First-principles data

strontium bismuth fluoride (SrBiF6) (space group #166) (pressurized to 8 GPa) was studied in r2SCAN, where its calculated band gap equals 0.00 eV.
Within HSE06, indium copper oxide (In4CuO7) (space group #12) is found to have a volume of 13.7 Å³ per atom.